First-principles data

transition-state theory on optB88-vdW//r²SCAN+rVV10 gives the reaction Si(OH)(OtBu)3 → Si(OH)(OtBu)2* + OtBu* (Si(OH)(OtBu)3 = tris(tert-butoxy)(hydroxy)silane) on clean molybdenum (110) surface (A = 1.12 nm², P = 10 Pa) (remark: r2SCAN+rVV10 missed its lab check on sticking probabilities; crowded by its periodic images; the adsorbed molecule has a nearly broken bond; with estimated vibrations) a log10 of the net rate per site in s⁻¹, ignoring competing reactions (150 °C) of 4.2, a log10 of the net rate per site in s⁻¹, ignoring competing reactions (250 °C) of 4.2, a log10 of the net rate per site in s⁻¹, ignoring competing reactions (350 °C) of 4.1 and a log10 of the net rate per site in s⁻¹, ignoring competing reactions (450 °C) of 4.0.
transition-state theory on optB88-vdW//r²SCAN+rVV10 gives the reaction O-H* + MoO2Br2 → O-MoO2Br* + HBr on amorphous Al2O3 film surface with an areal OH density of 7.2/nm² (A = 1.11 nm², P = 10 Pa) (remark: r2SCAN+rVV10 missed its lab check on sticking probabilities; includes a surface proton's move; one patch of a glass that a learned potential made; other bonds change too; the slab has a lower form) a log10 of the net rate per site in s⁻¹, ignoring competing reactions (150 °C) of 4.2, a log10 of the net rate per site in s⁻¹, ignoring competing reactions (250 °C) of 4.1, a log10 of the net rate per site in s⁻¹, ignoring competing reactions (350 °C) of 4.1 and a log10 of the net rate per site in s⁻¹, ignoring competing reactions (450 °C) of 4.1.
transition-state theory on rev-vdW-DF2//r²SCAN+rVV10 gives the reaction SiH3Me → SiH2Me* + H* (opening one of the surface's Si-Si bonds; SiH3Me = methylsilane) on H-terminated Si(100)-(2×1), one H per surface dimer atom (A = 1.18 nm², P = 10 Pa) (remark: this method missed its lab check on sticking probabilities) a log10 of the net rate per site in s⁻¹, ignoring competing reactions (150 °C) of -21.0, a log10 of the net rate per site in s⁻¹, ignoring competing reactions (250 °C) of -16.6, a log10 of the net rate per site in s⁻¹, ignoring competing reactions (350 °C) of -13.6 and a log10 of the net rate per site in s⁻¹, ignoring competing reactions (450 °C) of -11.4.
transition-state theory on r²SCAN+rVV10 gives the reaction Ru(EtCp)2 → C14H17Ru* + H* (by C-H scission; Ru(EtCp)2 = bis(ethylcyclopentadienyl)ruthenium) at a full inhibitor layer of pivalic acid (bound by tBuCOOH → C5H9O2* + ½ H2; 3.8 per nm²) on clean ruthenium (0001) surface (A = 1.57 nm², P = 10 Pa) (remark: not checked against measurements; an unconfirmed saddle; assumes that the H is carried off; the inhibitors move aside, over an unknown barrier; with estimated vibrations) a log10 of the net rate per site in s⁻¹, ignoring competing reactions (150 °C) of -3.1, a log10 of the net rate per site in s⁻¹, ignoring competing reactions (250 °C) of -2.9 and a log10 of the net rate per site in s⁻¹, ignoring competing reactions (350 °C) of -2.6.